formula; case; method; remark; result
hydroxyl-terminated α-Al₂O₃(0001), 15.3 bridging OH per nm²; "reaction O-SiMe2(NMe2)* + H2O → O-SiMe2(OH)* + HNMe2 (co-reactant's ligand exchange; following O-H* + SiMe2(NMe2)2 → O-SiMe2(NMe2)* + HNMe2; the grafted Si is bonded to one O of the surface), in-plane supercell area 1.37 nm²"; transition-state theory on RPBE//r2SCAN+rVV10; r2SCAN+rVV10 missed its lab check on barriers; "log10 of the rate in s⁻¹ per unoccupied site for gas-phase reactant at 1 Torr crossing the barrier at 100 °C -19.9; log10 of the rate in s⁻¹ per unoccupied site for gas-phase reactant at 1 Torr crossing the barrier at 200 °C -15.4; log10 of the rate in s⁻¹ per unoccupied site for gas-phase reactant at 1 Torr crossing the barrier at 300 °C -12.5; log10 of the rate in s⁻¹ per unoccupied site for gas-phase reactant at 1 Torr crossing the barrier at 400 °C -10.4; log₁₀ of the first-order rate constant for reaction from the adsorbed state, in s⁻¹, at 100 °C -12.2; log₁₀ of the first-order rate constant for reaction from the adsorbed state, in s⁻¹, at 200 °C -7.2"
F-terminated Si₀.₅Ge₀.₅(100)-(2×1) surface with one F per dimer atom; "etch step F2(g) → F (on a further Ge) + F (on its neighbour Ge and a further Ge), with the surface's Ge-Ge parted (the first reaction of F2 near the Si-Ge back bond of (*Ge)(*Si)SiF2; once the site has reacted with 1 F2), site with one Si initially bonded to two F (1.59, 1.59 Å), one Si (2.34 Å) and one Ge (2.38 Å), cell area 1.22 nm²"; transition-state theory on RPBE//r2SCAN+rVV10; "r2SCAN+rVV10 missed its lab check on barriers; another bond may react more easily; one random arrangement of the alloy; the saddle may be that of another motion"; "base-10 logarithm of the forward rate per unoccupied site in s⁻¹, from the gas at 1 Torr, 25 °C -2.3; base-10 logarithm of the forward rate per unoccupied site in s⁻¹, from the gas at 1 Torr, 250 °C 0.1; base-10 logarithm of the forward rate per unoccupied site in s⁻¹, from the gas at 1 Torr, 600 °C 1.5"
SiO₂(101) surface (α-cristobalite) bearing 4.9 OH/nm² as single silanols; "reaction O-SiMe3* + H2O2 → O-SiMe2(OMe)* + H2O (oxidant's insertion; following O-H* + SiMe3(NMe2) → O-SiMe3* + HNMe2; the grafted Si is bonded to one O of the surface), in-plane supercell area 1.63 nm²"; transition-state theory on RPBE//r2SCAN+rVV10; not checked against measurements; "log10 of the rate in s⁻¹ per unoccupied site for gas-phase reactant at 1 Torr crossing the barrier at 100 °C -16.3; log10 of the rate in s⁻¹ per unoccupied site for gas-phase reactant at 1 Torr crossing the barrier at 200 °C -12.8; log10 of the rate in s⁻¹ per unoccupied site for gas-phase reactant at 1 Torr crossing the barrier at 300 °C -10.5; log10 of the rate in s⁻¹ per unoccupied site for gas-phase reactant at 1 Torr crossing the barrier at 400 °C -8.9; log₁₀ of the first-order rate constant for reaction from the adsorbed state, in s⁻¹, at 100 °C -8.0; log₁₀ of the first-order rate constant for reaction from the adsorbed state, in s⁻¹, at 200 °C -3.9"
Si(110) covered with adsorbed hydrogen; "reaction GeH3SiH3(g) + H* → SiH3* + GeH4(g) (exchange with a surface group; the molecule's Si atom gives one of its own H atoms to the leaving group, and takes the surface's) at a surface Si atom, A_cell = 1.25 nm²"; transition-state theory on rev-vdW-DF2//r2SCAN+rVV10; not checked against measurements; "log10 of the gas-surface reaction rate per available site (s⁻¹) at a reactant partial pressure of 1 Torr and 400 °C -9.3; log10 of the gas-surface reaction rate per available site (s⁻¹) at a reactant partial pressure of 1 Torr and 600 °C -6.5; log10 of the gas-surface reaction rate per available site (s⁻¹) at a reactant partial pressure of 1 Torr and 800 °C -4.7; log10 of the gas-surface reaction rate per available site (s⁻¹) at a reactant partial pressure of 1 Torr and 1000 °C -3.4; log10 of the first-order rate constant in s⁻¹ for barrier crossing from the adsorbed state at 400 °C -0.8; log10 of the first-order rate constant in s⁻¹ for barrier crossing from the adsorbed state at 600 °C 2.3"